Calculated properties

Formula	Space group	Case	Theory	Remark	Result
S$_{8}$Sn$_{3}$V	P2/m, no. 10	-	PBE+D3(BJ)	-	DOS near E$_{F}$ (about ±0.4 eV) 0.323 states/eV per atom; near-E$_{F}$ spin polarization 49.26 %; maximum site-projected spin moment 0.770 Bohr magnetons
Cl$_{2}$Li$_{5}$PS$_{4}$	Amm2, no. 38	-	DFT-HSE06	-	calculated direct band gap 4.042 eV
AlB2-type Ni$_{2}$Th	-	in the ThCu$_{2}$ lattice	DFT (LDA)	-	lowest optical phonon frequency at Γ (imaginary shown as negative) 83.80 cm^-1
Mg$_{2}$O$_{6}$SiTi	R3, no. 146	-	DFT-PBE	without LO-TO splitting	highest-frequency Γ mode without LO–TO splitting 704 cm^-1